Computed values

| Crystal | System | Theory | ¹¹B nuclear quadrupole coupling eQV_zz/h [MHz] | Voronoi spin population of the atom [electrons] |
|---|---|---|---|---|
| c-BN | H_i defect, charge 0, spin 1/2, about C3v symmetry, nucleus: B with 4 N at 1.56 to 1.58 Å, 2.59 Å from the atom with the most spin, mean of 6 alike | r²SCAN on HSE06 geometries | -0.12 | 0.008 |